First-principles data

monoclinic RbC3O3 [C2/m] / DFT (r2SCAN) / bulk/shear modulus ratio: 2.64 / longitudinal wave speed c_L: 3.60 km s⁻¹ / transverse sound velocity: 1.81 km s⁻¹ / Debye-averaged speed of sound: 2.03 km s⁻¹ / θ_D: 251 K / minimal lattice thermal conductivity (k_min): 0.69 W/(m K)
cubic CaLa3P4 [Pm-3m] / r2SCAN+rVV10 (remark: metallic, and in good metals electrons carry most of the heat) / bulk/shear modulus ratio: 2.13 / longitudinal wave speed c_L: 5.09 km s⁻¹ / transverse sound velocity: 2.74 km s⁻¹ / Debye-averaged speed of sound: 3.06 km s⁻¹ / θ_D: 303 K / minimal lattice thermal conductivity (k_min): 0.65 W/(m K)
Sr3LaSi8 [P-4m2] / DFT (r2SCAN) (remark: metallic, and in good metals electrons carry most of the heat) / bulk/shear modulus ratio: 1.41 / longitudinal wave speed c_L: 5.70 km s⁻¹ / transverse sound velocity: 3.44 km s⁻¹ / Debye-averaged speed of sound: 3.81 km s⁻¹ / θ_D: 401 K / minimal lattice thermal conductivity (k_min): 0.88 W/(m K)
monoclinic C6H8CoO4 [P2/c] / r2SCAN+rVV10 / bulk/shear modulus ratio: 2.81 / longitudinal wave speed c_L: 3.94 km s⁻¹ / transverse sound velocity: 1.94 km s⁻¹ / Debye-averaged speed of sound: 2.17 km s⁻¹ / θ_D: 311 K / minimal lattice thermal conductivity (k_min): 1.0 W/(m K)